Simulation summary

F on O's site next to La on Hf's site in monoclinic HfO2 (space group P21/c) (charge +1, spin 1/2, on the O site with 3 Hf at a mean 2.08 Å, about C1 symmetry, nucleus: Hf with 7 O at 2.02 to 2.46 Å, 2.04 Å from the atom with the most spin) was studied in PBEsol on HSE06 geometries (remark: the isotropic part lacks core polarization), where its ¹⁷⁷Hf Fermi contact hyperfine interaction equals -14.9 MHz and its dipolar ¹⁷⁷Hf hyperfine coupling constant T (A∥ = a_iso + 2T) equals -0.72 MHz.
The P_Si–Sn_Si complex in quartz (SiO₂) (space group P3₂21, #154) (spin-polarized, total moment 1 μB at charge state 0 and 0 μB at charge state -1, not the lowest-energy structure but a metastable one at charge state -1) was studied in r2SCAN (remark: such energies were too low in their lab check), where its vertical emission energy for radiative capture of an electron by the defect in charge state 0 equals 0.73 eV, its vertical electron photoionization energy of the defect in charge state -1 equals 3.66 eV, its E_em^vert (h⁺ capture, initial q = -1) equals 2.94 eV and its vertical valence-band-to-defect transition energy, initial charge 0 equals 5.87 eV.